DFT results

transition-state theory on optB88-vdW//r2SCAN+rVV10 (no better than guessing on published processes) gives the initial uptake of HfCl4 after the inhibitor 3-hexyne (100 Pa; a layer with a one-molecule gap in each cell wherever it stays) on bare C54-TiSi2(001) versus amorphous SiO2 with 4.1 OH per nm² (precursor at 10 Pa) (remark: r2SCAN+rVV10 missed its lab check on sticking probabilities; first steps on ideal surfaces, not a film's selectivity; one patch of a glass that a learned potential made; the slab has a lower form; this approach missed its lab check on selectivity; uptake on TiSi2(001) may be too high) a base-10 logarithm of the TiSi2(001)-to-SiO2 uptake rate ratio at 150 °C of 0.0, a base-10 logarithm of the TiSi2(001)-to-SiO2 uptake rate ratio at 250 °C of 0.0 and a base-10 logarithm of the TiSi2(001)-to-SiO2 uptake rate ratio at 350 °C of 0.1.